## ZnIn2Se4 (P-42m), Te substituting for Se, 1 in 16
r2SCAN meta-GGA results
length of lattice vector a: 5.829 Å
unit-cell edge length c: 5.736 Å
average bond length at the dopant site (3 nearest neighbors): 2.731 Å
volumetric strain based on volume per atom: 1.554 %

## Co7 Ge6 Ti4 (Im-3m, #229), indium atom occupying a germanium lattice site (In_Ge), sublattice concentration 1/12
r2SCAN meta-GGA results
length of lattice vector a: 7.629 Å
average bond length at the dopant site (5 nearest neighbors): 2.541 Å
volumetric strain based on volume per atom: 1.520 %

## Cd3 Hg1 S4 (P-4m2, #115), iodine atom occupying a sulfur lattice site (I_S) (next to 4 Cd), sublattice concentration 1/16
r2SCAN meta-GGA results
length of lattice vector a: 4.223 Å
unit-cell edge length c: 11.87 Å
average bond length at the dopant site (4 nearest neighbors): 2.979 Å
volumetric strain based on volume per atom: 3.570 %

## Mo1 S10 Ta2 W2, 2D slab
r2SCAN meta-GGA results
length of lattice vector a: 3.247 Å
unit-cell parameter b: 28.13 Å
z_max − z_min of the atomic positions: 3.161 Å